Calculations on V<sub>2</sub>MoTi (#71) with r2SCAN yield an electronic DOS in a window of about ±0.4 eV centered on the Fermi energy of 1.573 states/eV per atom and a highest Gamma-point phonon wavenumber of the calculated cell of 256.5 cm^-1.
Calculations on V4Ru6ZnIn (I4/mmm) with r²SCAN+rVV10 yield an electronic DOS in a window of about ±0.4 eV centered on the Fermi energy of 0.776 states/eV per atom and a V<sub>2</sub>Ru<sub>3</sub>Zn–V<sub>2</sub>Ru<sub>3</sub>In mixing energy (P4/mmm endmembers as reference) of 2.264 meV per atom.